DFT results

## FePtNi6 (P4/mmm, no. 123), +3% strain applied along the [110] axis
r2SCAN results
density of states within about 0.2 eV of the Fermi level: 0.988 states/eV per atom
spin polarisation near the Fermi level: -67.80 %
largest spin moment on one atom: 3.173 μB

## VNbO4 (Cmmm), +1% biaxial strain in the (010) plane
PBE+rVV10L results
density of states within about 0.2 eV of the Fermi level: 0.557 states/eV per atom
spin polarisation near the Fermi level: 83.52 %
largest spin moment on one atom: 1.513 μB

## Pt3SSe3Te2 (P3m1, no. 156), (0001) in-plane biaxial strain of +1%
PBE+D3(BJ) results
remark: doubtful
density of states within about 0.2 eV of the Fermi level: 0.302 states/eV per atom

## LaMnGa2 (P4/mmm, no. 123), (001) in-plane biaxial strain of -2.4%
r2SCAN results
density of states within about 0.2 eV of the Fermi level: 0.469 states/eV per atom
mean Fermi velocity: 4.385 10⁵ m/s
spin polarisation near the Fermi level: -28.61 %
largest spin moment on one atom: 3.702 μB

## YbScSi2 (Amm2), +1.5% biaxial strain in the (100) plane
SCAN results
density of states within about 0.2 eV of the Fermi level: 0.534 states/eV per atom
mean Fermi velocity: 3.676 10⁵ m/s

## Hf4PtSi3 (Pm, no. 6), (001) in-plane biaxial strain of +4.5%
LDA results
density of states within about 0.2 eV of the Fermi level: 0.625 states/eV per atom

## HfTaC2 (P-4m2, no. 115), (100) in-plane biaxial strain of +2%
vdW-DF results
density of states within about 0.2 eV of the Fermi level: 0.357 states/eV per atom
mean Fermi velocity: 5.581 10⁵ m/s
energy relative to the unstrained cell: 11.88 meV/atom
mean in-plane stress, positive in tension: 6.149 GPa

## TaW4Mo3 (Cmmm, no. 65)
revTPSS results
density of states within about 0.2 eV of the Fermi level: 0.450 states/eV per atom

## NbWMoS6 (Cm, no. 8)
optB86b-vdW results
density of states within about 0.2 eV of the Fermi level: 0.341 states/eV per atom

## AgCu5Sn2 (Pm, no. 6), (001) in-plane biaxial strain of +0.5%
RPBE results
density of states within about 0.2 eV of the Fermi level: 0.262 states/eV per atom

## Mg2AuGe (F-43m)
r2SCAN results
density of states within about 0.2 eV of the Fermi level: 0.490 states/eV per atom
mean Fermi velocity: 8.371 10⁵ m/s

## perovskite Ti3AlC
r2SCAN results
density of states within about 0.2 eV of the Fermi level: 0.568 states/eV per atom

## Ti2VMn2Zn3 (Amm2, no. 38), (001) in-plane biaxial strain of +1%
PBEsol results
remark: doubtful
density of states within about 0.2 eV of the Fermi level: 0.746 states/eV per atom
spin polarisation near the Fermi level: 20.20 %
largest spin moment on one atom: 2.247 μB
energy relative to the unstrained cell: 0.691 meV/atom
mean in-plane stress, positive in tension: 0.915 GPa

## Co3Ni4Cu3 (P3m1, no. 156), (0001) biaxial strain, ε∥ = -3%, ε⊥ = 0
PBEsol results
density of states within about 0.2 eV of the Fermi level: 0.885 states/eV per atom
spin polarisation near the Fermi level: -55.13 %
largest spin moment on one atom: 1.647 μB
energy relative to the unstrained cell: 33.73 meV/atom
mean in-plane stress, positive in tension: -18.39 GPa

## CuAs2 (Pnnm)
PBE results
density of states within about 0.2 eV of the Fermi level: 0.432 states/eV per atom

## Ta6O (C2/m, no. 12)
PBE results
density of states within about 0.2 eV of the Fermi level: 0.520 states/eV per atom